DFT results

## bixbyite In2O3, C-on-O substitution complexed with H at an interstitial site, charge 0, spin 1/2, about C1 symmetry, nucleus: In with 5 O at 2.12 to 2.22 Å, 1 H at 2.21 Å and 1 C at 2.48 Å, 2.48 Å from the atom with the most spin
PBEsol on HSE06 geometries results
remark: this charge is never the stable one
quadrupolar coupling constant CQ of ¹¹⁵In: 185 MHz
net spin within the atom's Voronoi cell: 0.028 electrons